{"compound": "beryllium copper chloride (BeCu2Cl4)", "space_group": "I-42m", "system": "neutral v_Cl center, 35-atom cell, chemical potentials of the pure elements", "method": "HSE06", "remark": "doubtful: it includes the strain energy of another functional's geometry", "defect formation enthalpy ΔHf [eV]": 4.14}
{"compound": "platinum palladium telluride (PtPd2Te6)", "space_group": "P-3m1", "system": "neutral C_i center, 36-atom cell, chemical potentials of the pure elements", "method": "HSE06", "remark": "doubtful: it includes the strain energy of another functional's geometry", "defect formation enthalpy ΔHf [eV]": 4.32}
{"compound": "Co2Pt5Ni5", "space_group": "C2/m", "system": "neutral N interstitial, 36-atom cell, from the pure elements", "method": "optPBE-vdW", "remark": "doubtful: it includes the strain energy of another functional's geometry", "defect formation enthalpy ΔHf [eV]": 1.55}
{"compound": "nickel silver sulfide (NiAgS4)", "space_group": "P2/c", "system": "neutral S_Ni center, 24-atom cell, chemical potentials of the pure elements", "method": "PBEsol", "defect formation enthalpy ΔHf [eV]": 1.63}
{"compound": "In3N2P", "space_group": "Cc", "system": "neutral O_i center, 36-atom cell, chemical potentials of the pure elements", "method": "r2SCAN", "defect formation enthalpy ΔHf [eV]": -1.07}
{"compound": "Ga2Mg3GeO8", "space_group": "Cm", "system": "neutral Mg_Ga center (site 2 of 2), 28-atom cell, chemical potentials of the pure elements", "method": "PBEsol", "defect formation enthalpy ΔHf [eV]": 0.29}
{"compound": "Ag2Te3Mo3O16", "space_group": "C2", "system": "neutral v_O center (site 3 of 8), 24-atom cell, chemical potentials of the pure elements", "method": "HSE06", "remark": "doubtful: it includes the strain energy of another functional's geometry", "defect formation enthalpy ΔHf [eV]": 2.33}
{"compound": "Ni2CuIn intermetallic", "space_group": "I-4m2", "system": "neutral v_Cu center, 32-atom cell, chemical potentials of the pure elements", "method": "r²SCAN+rVV10", "defect formation enthalpy ΔHf [eV]": 0.70}
{"compound": "palladium nickel selenide (PdNi3Se6)", "space_group": "R3", "system": "neutral v_Se center (site 2 of 2), 30-atom cell, chemical potentials of the pure elements", "method": "r2SCAN", "defect formation enthalpy ΔHf [eV]": 1.20}
{"compound": "Zr6TiBi2 intermetallic", "space_group": "P31m", "system": "neutral Zr_Bi center, 27-atom cell, chemical potentials of the pure elements", "method": "HSE06", "remark": "doubtful: it includes the strain energy of another functional's geometry", "defect formation enthalpy ΔHf [eV]": 2.94}
{"compound": "sodium cadmium arsenide (Na4CdAs2)", "space_group": "R-3m", "system": "neutral v_Na center (9-fold site), 28-atom cell, chemical potentials of the pure elements", "method": "r2SCAN", "defect formation enthalpy ΔHf [eV]": 1.87}
{"compound": "Cd6S2SeTe3", "space_group": "Cm", "system": "neutral Se-on-S antisite (site 2 of 2), 36-atom cell, from the pure elements", "method": "MACE-MPA-0 (machine-learned potential)", "defect formation enthalpy ΔHf [eV]": -0.09}
{"compound": "Ti3Se5", "space_group": "P-1", "system": "neutral Ti vacancy (site 3 of 4), 32-atom cell, Ti-rich", "method": "PBEsol", "defect formation enthalpy ΔHf [eV]": 3.70}
{"compound": "hafnium niobium carbide (Hf4NbC4)", "space_group": "I4/m", "system": "neutral Ne_i center, 36-atom cell, chemical potentials of the pure elements", "method": "PBEsol", "defect formation enthalpy ΔHf [eV]": 4.15}
{"compound": "scandium telluride (Sc8Te)", "space_group": "P-62m", "system": "neutral B_i center, supercell of 27 atoms, under scandium-rich conditions", "method": "HSE06", "remark": "doubtful: it includes the strain energy of another functional's geometry", "defect formation enthalpy ΔHf [eV]": -0.15}
{"compound": "Sn2PtS5Se", "system": "neutral Sn vacancy (next to 5 S and 1 Se) in a sheet, 27-atom cell, from the pure elements", "method": "LDA", "remark": "doubtful: it includes the strain energy of another functional's geometry", "defect formation enthalpy ΔHf [eV]": 3.90}